Calculated properties

Crystal  Symmetry  Method  Electronic permittivity, as AMSET was given it
RbLiTe  P4/nmm  perturbation theory (r2SCAN)  4.1